With r²SCAN, we obtain for YbOsF6 (Fm-3m) a computed band gap with spin-orbit coupling of 0.00 eV.
Calculations on orthorhombic Pt3MgCa3 (Cmcm, No. 63) with r²SCAN yield a computed band gap with spin-orbit coupling of 0.00 eV.
With r²SCAN, we obtain for tetragonal Sn2AuIrLa (P4/nmm, No. 129) a computed band gap with spin-orbit coupling of 0.00 eV.
Calculations on tetragonal Sn3Rh4MgY2 (P-4m2, No. 115) with r²SCAN yield a computed band gap with spin-orbit coupling of 0.00 eV.